When Ir2CdAl (space group Cmmm) is calculated with r2SCAN, the cell parameter a is 4.262 Å, the b-axis lattice constant is 4.266 Å, the lattice parameter c is 6.586 Å, the mass per unit volume is 14.53 g cm⁻³, the average distance from each atom to its closest neighbor is 2.634 Å and the mean Al–neighbor distance (8 nearest neighbors) is 2.571 Å.